First-principles data

Si–N bond cleavage in the silicon nitride cluster model Si(OH)₃-NHSiH₃ by HF with H₃PO₄ in aqueous solution (3 further explicit waters, etchant at 1 mol/L, its parts already together, associative path) was studied in r2SCAN-D4/SMD//B3LYP-D4 (remark: this method missed its lab check), where its Gibbs energy of the addition intermediate at 25 °C measured from the isolated reactants equals -23.5 kJ/mol.